HSE gives fluorine-site bromine (Br_F) in cubic RhF3 in No. 227 (substitution level 1/24) (remark: doubtful: two programs disagree under PBEsol) a substitution energy of 1.87 eV.
OFR2 predicts that As substituting for S (site 2 of 2) in Pt3S2Se2Te2 in P3m1 (1 in 8) (remark: doubtful: it includes the strain energy of another functional's geometry) has a substitution energy of -0.09 eV.
LDA gives Se substituting for S in Y6ZnTe3S2 in C2/m (1 in 6) (remark: doubtful: it includes the strain energy of another functional's geometry) a substitution energy of 0.66 eV.
optB88-vdW gives selenium-site tellurium (Te_Se) (site 2 of 3) in monoclinic SnPSe3 in No. 14 (substitution level 1/24) (remark: doubtful: it includes the strain energy of another functional's geometry) a substitution energy of 0.36 eV.
SOGGA gives sodium-site barium (Ba_Na) in tetragonal KNa2VO4 in No. 121 (substitution level 1/8) (remark: doubtful: it includes the strain energy of another functional's geometry) a substitution energy of -0.12 eV.
AM05 gives rubidium-site barium (Ba_Rb) in monoclinic RbKAuSb in No. 11 (substitution level 1/8) (remark: doubtful: it includes the strain energy of another functional's geometry) a substitution energy of -0.09 eV.
PET-OMat-S (machine-learned potential) gives aluminum-site nickel (Ni_Al) (3-fold site) in hexagonal RhAl3 in No. 194 (substitution level 1/24) a substitution energy of 0.08 eV.
r²SCAN gives Hf substituting for Ta (site 1 of 2) in TaIr in Pmma (1 in 12) a substitution energy of -0.33 eV.